trigonal Ti₃SIBr₆ (P3m1, trigonal)
functional: r²SCAN+U+rVV10
me* (DOS): 2.1 m₀
effective density of states in the conduction band at 300 K: 7.7e+19 per cm³
gap to the next-higher conduction band in the same spin channel: 0.23 eV
energy separation to the opposite-spin conduction band minimum: 0.70 eV
effective hole mass: 4.5 m₀
m*_DOS,h: 5.0 m₀